Computed values

ωB97X-D3(BJ) run on the reactant complex of the gas-phase ligand exchange VCl4 + SiH3N(CH3)2 → V(N(CH3)2)Cl3 + SiH3Cl, doublet finished: V-Cl bond length (bond that breaks during the reaction) = 2.17 Å, Mayer bond order (MBO) of the V–Cl bond cleaved during the reaction = 1.06, Si-N bond length (bond that breaks during the reaction) = 1.81 Å, Mayer bond order (MBO) of the Si–N bond cleaved during the reaction = 0.82, V–N distance (bond formed in the reaction) = 2.27 Å, MBO of the V–N bond that forms in the reaction = 0.40